First-principles data

| Compound | Space group | Case | Theory | Remark | Result |
|---|---|---|---|---|---|
| zinc blende Si0.5Ge0.5 | #216 | S dopant on a Si site (SSi), an ordered alloy, charge +1, spin 1/2, about Td symmetry, nucleus: Ge with 3 Si at 2.39 Å and 1 S at 2.51 Å, with the most spin, mean of 4 alike | DD-PBE0 on HSE06 geometries | - | atomic spin population (Voronoi partitioning) 0.112 electrons |
| ferroelectric orthorhombic HfO2 | - | N dopant on an O site neighboring a F dopant on an O site (NO–FO), charge +1, spin 1/2, on the O site with 3 Hf at a mean 2.10 Å and the O site with 3 Hf at a mean 2.10 Å, about C1 symmetry, nucleus: Hf with 1 N at 2.10 Å and 6 O at 2.13 to 2.22 Å, 2.1 Å from the atom with the most spin | r2SCAN on HSE06 geometries | the electron may be partly the host's own | atomic spin population (Voronoi partitioning) -0.004 electrons |
| rutile TiO2 | P42/mnm | F on O's site next to F on O's site, charge +1, spin 1/2, about C1 symmetry, nucleus: F with 3 Ti at 2.12 to 2.14 Å, part of the defect, 4.06 Å from the atom with the most spin | PBEsol on HSE06 geometries | this charge is never the stable one | atomic spin population (Voronoi partitioning) 0.000 electrons |
| monoclinic ZrO2 | #14 | O-site vacancy neighboring a Sc dopant on a Zr site (VO–ScZr), charge +2, spin 1/2, on the O site with 3 Zr at a mean 2.09 Å, about C1 symmetry, nucleus: Sc with 6 O at 2.04 to 2.17 Å, part of the defect, 2.17 Å from the atom with the most spin | HSE06 | - | atomic spin population (Voronoi partitioning) -0.010 electrons; PAW-sphere s spin population of the atom -0.001 electrons; PAW-sphere p spin population of the atom -0.001 electrons; atomic d spin population ρd (PAW sphere) -0.010 electrons |
| rutile SnO2 | P42/mnm | Cr on Sn's site, charge +1, spin 1/2, about D2h symmetry, nucleus: Sn with 6 O at 2.04 to 2.12 Å, 3.17 Å from the atom with the most spin, mean of 2 alike | HSE06 | the ground state is unsure | atomic spin population (Voronoi partitioning) 0.010 electrons; PAW-sphere s spin population of the atom 0.008 electrons; PAW-sphere p spin population of the atom 0.006 electrons; atomic d spin population ρd (PAW sphere) 0.002 electrons |
| 4H-SiC | P63mc | Al on Si's site next to Be on Si's site, 4H polytype, charge 0, spin 1/2, on the hexagonal site of Si and the quasi-cubic site of Si, about Cs symmetry, nucleus: Si with 4 C at 1.87 to 1.91 Å, 1.87 Å from the atom with the most spin, mean of 2 alike | r2SCAN on HSE06 geometries | the ground state is unsure; may be spin-contaminated | atomic spin population (Voronoi partitioning) -0.001 electrons |
| diamond cubic Si | Fd-3m | Au on Si's site next to Ga on Si's site, charge -1, spin 1/2, about Cs symmetry, nucleus: Si with 4 Si at 2.36 Å, 3.83 Å from the atom with the most spin, mean of 2 alike | PBEsol on HSE06 geometries | - | atomic spin population (Voronoi partitioning) 0.031 electrons |
| Ge-I | - | substitutional S impurity neighboring a substitutional Ga impurity (SGe–GaGe), at the measured lattice, charge 0, spin 1/2, about C3v symmetry, nucleus: Ge with 4 Ge at 2.45 Å, 7.94 Å from the atom with the most spin, mean of 6 alike | HSE06 | the cell is far too small for this state; sensitive to the k-mesh | atomic spin population (Voronoi partitioning) 0.008 electrons; PAW-sphere s spin population of the atom 0.003 electrons; PAW-sphere p spin population of the atom 0.001 electrons |
| zinc blende GaAs | - | Zn dopant on a Ga site neighboring a Ga-on-As antisite defect (ZnGa–GaAs), charge 0, spin 1/2, about Cs symmetry, nucleus: Ga with 3 As at 2.42 to 2.47 Å and 1 Ga at 2.50 Å, 2.5 Å from the atom with the most spin, mean of 2 alike | r2SCAN on HSE06 geometries | probably depends on the cell's size | atomic spin population (Voronoi partitioning) 0.113 electrons |
| hexagonal BN | - | Mg dopant on a B site neighboring a B-on-N antisite defect (MgB–BN), at the measured lattice, charge +2, spin 1/2, about Cs symmetry, nucleus: Mg with 3 N at 2.15 to 2.18 Å and 1 B at 2.28 Å, part of the defect, 2.28 Å from the atom with the most spin | PBEsol on HSE06 geometries | - | atomic spin population (Voronoi partitioning) 0.071 electrons |
| wurtzite GaN | P63mc | Os on Ga's site, charge 0, spin 1/2, about Cs symmetry, nucleus: Ga with 4 N at 1.93 to 1.95 Å, 3.13 Å from the atom with the most spin, mean of 2 alike | DD-PBE0 on HSE06 geometries | - | atomic spin population (Voronoi partitioning) 0.012 electrons |
| ordered Hf0.5Zr0.5O2 | #7 | Ta dopant on a Hf site neighboring a N dopant on an O site (TaHf–NO), polar orthorhombic phase, Hf and Zr in alternate (001) planes, charge +1, spin 1/2, on the O site with 2 Hf and 1 Zr at a mean 2.11 Å, about C1 symmetry, nucleus: Zr with 6 O at 2.03 to 2.26 Å and 1 N at 2.28 Å, 2.28 Å from the atom with the most spin | DD-PBE0 on HSE06 geometries | this charge is never the stable one | atomic spin population (Voronoi partitioning) -0.007 electrons |
| zircon-type HfSiO4 | - | interstitial H atom neighboring a Si-on-Hf antisite defect (H_i–Si_Hf), charge +2, spin 1/2, about C1 symmetry, nucleus: Hf with 8 O at 2.05 to 2.56 Å, 2.15 Å from the atom with the most spin | HSE06 | - | atomic spin population (Voronoi partitioning) -0.012 electrons; PAW-sphere p spin population of the atom -0.001 electrons; atomic d spin population ρd (PAW sphere) -0.011 electrons |
| C | #227 | interstitial H atom neighboring a substitutional Be impurity (H_i–Be_C), charge 0, spin 1/2, about Cs symmetry, nucleus: C with 4 C at 1.53 to 1.55 Å, 2.42 Å from the atom with the most spin, mean of 2 alike | r2SCAN on HSE06 geometries | probably depends on the cell's size | atomic spin population (Voronoi partitioning) 0.030 electrons |
| zinc blende InP | #216 | P-site vacancy neighboring a C dopant on a P site (VP–CP), charge +1, spin 1/2, about Cs symmetry, nucleus: In with 3 P at 2.52 Å, 4.43 Å from the atom with the most spin, mean of 2 alike | HSE06 | this charge is never the stable one | atomic spin population (Voronoi partitioning) 0.155 electrons; PAW-sphere s spin population of the atom 0.006 electrons; PAW-sphere p spin population of the atom 0.066 electrons; atomic d spin population ρd (PAW sphere) 0.004 electrons |
| beta-Ga2O3 | #12 | S dopant on an O site neighboring a Fe dopant on a Ga site (SO–FeGa), charge 0, spin 5/2, on the O site with 3 Ga at a mean 1.91 Å and the Ga site with 6 O at a mean 2.00 Å, about C1 symmetry, nucleus: Fe with 5 O at 1.94 to 2.15 Å and 1 S at 2.31 Å, part of the defect and with the most spin | r2SCAN on HSE06 geometries | - | atomic spin population (Voronoi partitioning) 4.130 electrons |
| cubic Y2O3 | #206 | N dopant on an O site neighboring a N dopant on an O site (NO–NO), charge -1, spin 1/2, about C2 symmetry, nucleus: Y with 5 O at 2.24 to 2.37 Å and 1 N at 2.28 Å, 2.28 Å from the atom with the most spin, mean of 2 alike | HSE06 | this charge is never the stable one | atomic spin population (Voronoi partitioning) -0.003 electrons; PAW-sphere s spin population of the atom -0.001 electrons; PAW-sphere p spin population of the atom -0.001 electrons; atomic d spin population ρd (PAW sphere) -0.004 electrons; f-orbital spin population in the atom's PAW sphere 0.001 electrons |
| hexagonal La2O3 | P-3m1 | Y on La's site next to interstitial H, charge 0, spin 1/2, about Cs symmetry, nucleus: La with 7 O at 2.36 to 2.76 Å, 4.81 Å from the atom with the most spin, mean of 2 alike | DD-PBE0 on HSE06 geometries | this charge is never the stable one | atomic spin population (Voronoi partitioning) 0.004 electrons |
| wurtzite AlN | #186 | Si dopant on an Al site neighboring a C dopant on a N site (SiAl–CN), charge +1, spin 1/2, about Cs symmetry, nucleus: Al with 4 N at 1.88 to 1.94 Å, 2.95 Å from the atom with the most spin | HSE06 | - | atomic spin population (Voronoi partitioning) 0.000 electrons; PAW-sphere s spin population of the atom 0.001 electrons; PAW-sphere p spin population of the atom -0.002 electrons |
| α-Al2O3 | - | F dopant on an O site neighboring a F dopant on an O site (FO–FO), charge +1, spin 1/2, about C2 symmetry, nucleus: F with 2 Al at 1.80 to 1.86 Å, part of the defect, 2.38 Å from the atom with the most spin, mean of 2 alike | PBEsol on HSE06 geometries | this charge is never the stable one | atomic spin population (Voronoi partitioning) 0.120 electrons |
| beta-Si3N4 | P63/m | Hf on Si's site next to O on N's site, charge 0, spin 1/2, on the N site with 3 Si at a mean 1.73 Å, about Cs symmetry, nucleus: Si with 4 N at 1.73 to 1.74 Å, 4.64 Å from the atom with the most spin | r2SCAN on HSE06 geometries | this charge is never the stable one | atomic spin population (Voronoi partitioning) 0.015 electrons |
| zinc-blende GaP | F-43m | N on P's site next to a vacancy of P, charge 0, spin 1/2, about C1 symmetry, nucleus: P with 4 Ga at 2.34 to 2.44 Å, 2.44 Å from the atom with the most spin | DD-PBE0 on HSE06 geometries | this charge is never the stable one | atomic spin population (Voronoi partitioning) 0.067 electrons |